At the DFT (PBE) level, the (100) surface of KLaPdO3 in C2/m (19.6 Å film) shows an avg. NN distance r_NN of 2.229 Å, a distance between the top and bottom atomic planes of the slab of 17.28 Å and a separation of the closest pair of atoms of 2.015 Å. At the DFT (PBE) level, germanium at the indium position (Ge_In) (site 1 of 2) in Al1 Ga1 In1 N3 in Cm (1 of 6 replaced) shows an a of 12.15 Å, a cell length b of 3.280 Å, a c-axis lattice parameter of 7.837 Å, a ⟨d_NN⟩ (dopant site, 4-fold coordination) of 1.925 Å and a ΔV/V (per-atom volumes) of -0.986 %. According to DFT (PBEsol), the (010) surface of As3 Ga4 P1 in Cm (8.0 Å slab) has a surface energy per unit area of 0.7 J m-2. At the DFT (PBEsol) level, bismuth at the tellurium position (Bi_Te) (3-fold site) in Cd1 Cs1 Gd1 Te3 in Cmcm (1 of 18 replaced) shows an a of 4.465 Å, a cell length b of 16.82 Å, a c-axis lattice parameter of 11.68 Å, a ⟨d_NN⟩ (dopant site, 3-fold coordination) of 3.091 Å and a ΔV/V (per-atom volumes) of -0.245 %.